- elementary step AlH(CH3)2* → AlH(CH3)* + CH3* on NiAl(110) (Al/Ni termination) precovered with 7.5 Cl per nm², 0.94 nm² surface supercell: r²SCAN+rVV10//rev-vdW-DF2 (remark: the same calculation in rev-vdW-DF2 missed its lab check on clean surfaces' barriers; the layer rearranges into a higher form than its reference, and a lower one may exist) ETS − EIS, with the adsorbed reactant as initial state 0.38 eV
- CH2CH(CH2)O* dissociation to CH2CH(CH)O* + H* at the (100) surface of iridium: r²SCAN+rVV10//rev-vdW-DF2 (remark: the same calculation in rev-vdW-DF2 missed its lab check) ETS − EIS, with the adsorbed reactant as initial state 0.64 eV